Computed values

CH2CCH2 on Ni-terminated δ-Ni2Si(100) (b < a < c setting) with 8.6 SiCl nm⁻² preadsorbed, surface cell area 1.05 nm² by rev-vdW-DF2 (remark: the layer has a lower arrangement that the search missed) => net Bader charge on the adsorbate 0.01 e, work function change on adsorption -0.01 eV, highest harmonic wavenumber of the adsorbate 3102 cm-1
MoOCl3* on CO-precovered Mo(110), 10.7 CO nm⁻², surface cell area 1.12 nm² by rev-vdW-DF2 (remark: an adsorbed state may be short-lived; it may split as it lands) => net Bader charge on the adsorbate -0.74 e, work function change on adsorption 0.07 eV, highest harmonic wavenumber of the adsorbate 578 cm-1